First-principles data

| Compound | Case | Theory | Remark | Ru 3d5/2 binding energy shift relative to the substrate peak [eV] |
|---|---|---|---|---|
| bare RuAl(110) | surface Ru atom (bonded to 6 Al and 4 Ru, and to N of the adsorbate; 0.2 Å above the adsorbate-free surface's top heavy atom; one of 2 alike) beside intact adsorbed SiMe2(NMe2)2, coverage 1.00 per nm² | RPBE ΔSCF on r2SCAN+rVV10 geometries | its lab check passed, but had no case like this | 0.14 |